Calculated properties

With DFT (r2SCAN), we obtain for MgMnN2 (space group R-3m) a volumetric mass density of 4.92 g/cm3, a formation energy with respect to competing phases of -170 meV per atom and a cohesive energy Ec of 4.48 eV atom⁻¹.
Calculations on BaGa2SiSe6 (space group P1) with DFT (PBE) yield a volumetric mass density of 4.66 g/cm3, a formation energy with respect to competing phases of 14 meV per atom and a cohesive energy Ec of 3.64 eV atom⁻¹. Experimentally, BaGa2SiSe6 (trigonal, R3) has a density of 4.984 g/cm³ (calculated from X-ray cell).
Calculations on YAg2Si2 (space group I4/mmm, tetragonal) with DFT (r2SCAN) yield a volumetric mass density of 6.53 g/cm3, a formation energy with respect to competing phases of -24 meV per atom and a DOS at the Fermi level of 0.19 per eV per atom.
Calculations on Lu2FeAlO6 (space group P21/c, monoclinic) with DFT (r2SCAN) yield a volumetric mass density of 8.40 g/cm3, a formation energy with respect to competing phases of 21 meV per atom and a cohesive energy Ec of 6.57 eV atom⁻¹.
With DFT (r2SCAN), we obtain for Ta2RhIrSn2 (space group Pmma) a volumetric mass density of 14.36 g/cm3, a formation energy with respect to competing phases of 333 meV per atom, a cohesive energy Ec of 6.03 eV atom⁻¹ and a DOS at the Fermi level of 0.60 per eV per atom.
With DFT (r2SCAN), we obtain for VMoB4 (space group R-3m) a volumetric mass density of 6.24 g/cm3, a formation energy with respect to competing phases of 2 meV per atom, a cohesive energy Ec of 6.45 eV atom⁻¹ and a DOS at the Fermi level of 0.34 per eV per atom.
With DFT (r2SCAN), we obtain for YPaPt2 (space group Fm-3m, cubic) a volumetric mass density of 13.66 g/cm3, a formation energy with respect to competing phases of 257 meV per atom, a cohesive energy Ec of 6.42 eV atom⁻¹ and a DOS at the Fermi level of 1.18 per eV per atom.
With DFT (r2SCAN), we obtain for ordered LaZr0.5Ti0.5O3 (space group P21/c, monoclinic) a volumetric mass density of 6.32 g/cm3, a formation energy with respect to competing phases of 71 meV per atom and a cohesive energy Ec of 7.04 eV atom⁻¹.
Calculations on Nb5PtAuBe (space group Fmmm) with DFT (PBE) yield a volumetric mass density of 10.71 g/cm3, a formation energy with respect to competing phases of 90 meV per atom, a cohesive energy Ec of 6.12 eV atom⁻¹ and a DOS at the Fermi level of 1.08 per eV per atom.
Calculations on alpha-NaBH4 (space group F-43m, cubic) with DFT (PBE) yield a volumetric mass density of 1.09 g/cm3, a formation energy with respect to competing phases of 11 meV per atom and a cohesive energy Ec of 3.05 eV atom⁻¹. When NaBH4 (phase not stated) is measured, the density is 1.07 g/cm³ (298 K, cubic crystals).
Calculations on Bi2ThO3F4 (space group P63/mmc, hexagonal) with DFT (r2SCAN) yield a volumetric mass density of 8.99 g/cm3, a formation energy with respect to competing phases of 46 meV per atom and a cohesive energy Ec of 5.12 eV atom⁻¹.
Calculations on elpasolite-type Rb2NaAlF6 with DFT (r2SCAN) yield a volumetric mass density of 3.94 g/cm3, a formation energy with respect to competing phases of -46 meV per atom and a cohesive energy Ec of 4.60 eV atom⁻¹.
Calculations on FeOBr (space group I212121, orthorhombic) with DFT (PBE) yield a volumetric mass density of 2.89 g/cm3 and a cohesive energy Ec of 4.04 eV atom⁻¹.
Calculations on FeTaTe3 (space group P21/m) with r2SCAN+rVV10 yield a volumetric mass density of 7.69 g/cm3, a formation energy with respect to competing phases of -9 meV per atom and a cohesive energy Ec of 4.46 eV atom⁻¹.
With DFT (r2SCAN), we obtain for Mn2IrGe (space group I4/mmm, tetragonal) a volumetric mass density of 10.99 g/cm3, a cohesive energy Ec of 4.65 eV atom⁻¹ and a DOS at the Fermi level of 0.391 per eV per atom.
Calculations on NaMnCrO4 (space group Pnma, orthorhombic) with r2SCAN+U yield a volumetric mass density of 4.73 g/cm3.